Calculated properties

## Heusler Ni2MnSn in Fm-3m, (110) surface, 6.4 Å film
DFT-PBE results
surface energy per unit area: 1.25 J m-2

## SnSi7Ge3C5 in Cm, #8
DFT (LDA) results
volumetric mass density: 4.394 g/cm^3
mean NN distance: 2.008 Å
unit-cell parameter a: 11.89 Å
unit-cell parameter b: 6.914 Å
unit-cell edge length c: 6.519 Å
angle between the a and c axes of the conventional cell: 123.2 °

## B1 tantalum monocarbide, (001)-oriented surface, 6.7 Å thin film
DFT-PBEsol results
near-Fermi-level density of states (DOS, window half-width ≈ 0.2 eV): 0.325 states/eV per atom

## InAlO3 in C2/m, (100) surface, 12.8 Å film
DFT-PBE results
mean NN distance: 1.866 Å
geometric slab thickness excluding atomic radii: 10.61 Å
shortest interatomic distance: 1.769 Å

## Heusler MnRh2Sn, (110)-oriented surface, 4.4 Å thin film
DFT (LDA) results
work function φ: 4.86 eV

## A15 niobium stannide in Pm-3n, #223, Zn atom occupying a Sn lattice site (Zn_Sn), 12.5% Zn-doped
DFT-r2SCAN results
unit-cell parameter a: 5.284 Å
average distance from the dopant site to its 12 nearest neighbors: 2.896 Å
change in cell volume per atom: -1.054 %

## MgIn3 in I4/mmm, #139, Zn atom occupying an In lattice site (Zn_In) (site 1 of 2), substituted fraction x = 1/27
DFT-PBE results
unit-cell parameter a: 4.579 Å
unit-cell edge length c: 9.580 Å
average distance from the dopant site to its 12 nearest neighbors: 3.210 Å
change in cell volume per atom: -1.203 %

## ordered ScIn0.5Ga0.5O3 in R3, #146, neutral Ga-on-Sc antisite defect (Ga_Sc) (site 1 of 2), 40-atom cell, chemical potentials of the pure elements
MACE-MPA-0+D3(BJ) (machine-learned potential) results
defect formation energy: 4.40 eV

## NbWSe2Te2 in P-6m2, #187
optB88-vdW results
remark: doubtful
near-Fermi-level density of states (DOS, window half-width ≈ 0.4 eV): 0.495 states/eV per atom

## ScCu2InO4 in P-3m1, #164, (11-20)-oriented surface, 4.8 Å thin film
DFT (LDA) results
CBM depth below vacuum: 4.11 eV

## IrRh2Al3 in C2/m, #12
DFT-PBE results
remark: doubtful
near-Fermi-level density of states (DOS, window half-width ≈ 0.4 eV): 0.270 states/eV per atom

## ScHfCo2 in Fm-3m, #225
PET-OMat-S (machine-learned potential) results
volume per atom: 15.5 A^3/atom

## ordered MgCl1.5Br0.5 in P-6m2, #187
PET-OMAD-S (machine-learned potential) results
isotropic shear modulus μ (Hill approximation): 8.77 GPa
Young's modulus E in the Hill approximation: 24.34 GPa
stiffness matrix element C11: 38.79 GPa
stiffness matrix element C12: 37.37 GPa
stiffness matrix element C13: 13.33 GPa
stiffness matrix element C33: 134.6 GPa

## B6N3AsP2 in Cm, #8
GFN1-xTB (tight binding) results
near-Fermi-level density of states (DOS, window half-width ≈ 0.4 eV): 0.000 states/eV per atom

## BaZnPF in P4/nmm, #129, neutral interstitial Li atom (Li_i), periodic cell with 32 atoms
DFT-PBE results
maximum displacement of a host atom from its unrelaxed position: 0.452 Å

## BiSb5Te9 in Cm, #8, 2D slab, 2-layer-thick film
r2SCAN+D3(BJ) results
ionization potential (IP): 4.93 eV